Computed values

Within HISS, an O vacancy near the interface of SiO2 on Si3N4 (model 2) (2.2 Å from interface 1 in a-SiO₂, coordinated by 2 Si) (remark: one site in one model; shallow levels aren't counted) is found to have a stable charge with the Fermi level at the VBM of amorphous Si3N4 of 2 e and a stable charge with the Fermi level at the CBM of amorphous Si3N4 of -1 e.